First-principles data

[PBEsol0] Ni2GeO4 (space group Fd-3m), -1% (001) biaxial strain: average volume per atom = 9.6 A^3/atom